Simulation summary

[DFT (r2SCAN)] AlRhO₃ (No. 160), temperature: 300: lattice thermal conductivity along the c axis at room temperature (BTE, r2SCAN) = 47.54 W m-1 K-1
[an optimally tuned hybrid with spin-orbit coupling] RbZnInAs₂ (No. 62): calculated E_g = 0.8 eV
[DFT (r2SCAN)] K₂Zn₂As₂Br(107) surface (No. 139): work function φ = 4.4 eV
[r2SCAN with independent particles and HSE06's gap, at long wavelengths] Ba2ZrTeO6 (Fm-3m): independent-particle birefringence Δn in the long-wavelength limit = 0.000, long-wavelength refractive index (IPA) = 2.27
[DFT (r2SCAN)] Sc₂HfN₃ (No. 71): calculated E_g = 0.0 eV
[DFT (r2SCAN)] Rb₂Si₂O₅ (No. 14): modulus of rigidity = 19 GPa, modulus of elasticity = 50 GPa; vs measured: Rb2Si2O5 (amorphous): shear modulus = 13.9 GPa
[DFT (r2SCAN)] NiGe₂(211) surface (No. 225), no spin: E_surf = 1.0 J m-2
[DFT (PBEsol)] Ba4InSnSb2O12 (R-3m), (0001) surface: E_surf = 0.8 J m-2
[vdW-DF3-opt2] CuS2 (Pnnm): ΔE_f = -0.2 eV per atom
[DFT (r2SCAN)] ZnAl₄ON₄ (No. 160): cell volume per atom = 11 Å³/atom
[DFT (r2SCAN)] LaYB₄C₄ (No. 127): ΔE_f = -0.5 eV per atom
[AMSET (on r2SCAN's bands)] MgIn₂O₄ (No. 160): electron drift mobility in the photodiode = 195.2 cm² V⁻¹ s⁻¹, hole mobility in the photodiode = 2.4 cm² V⁻¹ s⁻¹
[r2SCAN+rVV10] Mg₂GeSe₄ (No. 121): net magnetic moment μ = 0.0 μ_B/atom
[DFT (PBEsol)] TaOBr3 (P21/m): ΔE_f = -1.5 eV per atom
[r2SCAN+rVV10] MgCd₅As₄ (No. 88): B_0 = 55 GPa
[r2SCAN+U] Mn₃Nb₆O₁₁ (No. 164): B_0 = 195 GPa
[DFT (r2SCAN)] Pt₂SeS (No. 115): net magnetic moment μ = 0.0 μ_B/atom
[hybrid DFT (HSE06)] GaAl₄P₅ (No. 44): calculated E_g = 2.3 eV
[r2SCANh] Ti₇SiO₁₆ (No. 148): ΔE_f = -3.1 eV per atom
[DFT (r2SCAN)] HfZrB₄ (No. 191): net magnetic moment μ = 0.0 μ_B/atom
[at 0 K, the Pockels tensor] beta-V₂O₅: maximum clamped Pockels coefficient r^S = 0.00 pm/V, n³r^S/ε in the optimum orientation (ε ∥ applied field) = 0.00 pm/V, largest n³r at constant strain = 0.00 pm/V
[DFT (r2SCAN)] Mo₅N₄ (No. 166): net magnetic moment μ = 0.0 μ_B/atom
[DFT (r2SCAN)] MgCu5Cd4 (P4/m), (100) surface: work function φ = 4.2 eV
[r2SCAN+rVV10] Pt₂ZrSe₄ (No. 88): net magnetic moment μ = 0.0 μ_B/atom